DFT results

- amorphous-phase InGaZnO4, In atom (bonded to 6 O; 2.88 Å from the defect) at interstitial H (charge +1; as a hydroxyl; nearest metals In at 2.4 Å, In at 2.7 Å, Zn at 2.8 Å, Ga at 2.8 Å and In at 2.9 Å): HSE06 on r2SCAN geometries (remark: such values missed their lab check, which had only other elements; a learned potential made the glass; the sign means little, as η is near 1) ¹¹⁵In nuclear quadrupole coupling constant (C_Q) 213 MHz